Computed values

dehydrated amorphous SiO$_{2}$ with 1.4 free OH groups per nm² and strained, exposed Si atoms, reaction O-H* + Ge2H6 → O-GeH3* + GeH4, 1.45 nm² of surface per supercell by optB88-vdW//r2SCAN+rVV10 (remark: r2SCAN+rVV10 missed its lab check on barriers; one patch of a glass that a learned potential made; the slab has a lower form) => activation barrier (from the adsorbed state) 2.07 eV, transition-state energy (relative to the separated reactants) 1.39 eV
Si(100)-(2×1), with one H on each dimer atom, etch step F2(g) → 2 F (together on a further Si), with the surface's Si-Si and Si-H parted (the first reaction of F2 near the Si-Si dimer bond of (*Si)2(*SiH)SiF), 1.18 nm² cell by HSE06-D3(BJ)//r2SCAN+rVV10 (remark: r2SCAN+rVV10 missed its lab check on barriers; another bond may react more easily; the saddle may be that of another motion) => activation barrier (from the adsorbed state) 0.05 eV, transition-state energy (relative to the separated reactants) 0.00 eV, overall barrier (largest rise from any state to a later one) 0.05 eV